1. zinc-blende SiGe, Si-site Ir, an ordered alloy, charge 0, spin 1/2, about C3v symmetry, nucleus: Ir with 4 Ge at 2.38 to 2.39 Å, part of the defect and with the most spin: PBEsol on HSE06 geometries (remark: transition-metal guests' couplings missed their lab check; much of the isotropic part may be the PAW potential's error; the PAW potential made test molecules' isotropic parts too large; the orbital term is left out, and may be large; the isotropic part lacks core polarization) ¹⁹³Ir isotropic hyperfine parameter a 0.08 MHz